Computed values

Calculations on Sn$_{4}$GeTe$_{5}$ [I4/mmm] with PET-OMat-S (machine-learned potential) yield a volume of 31.8 Å3/atom.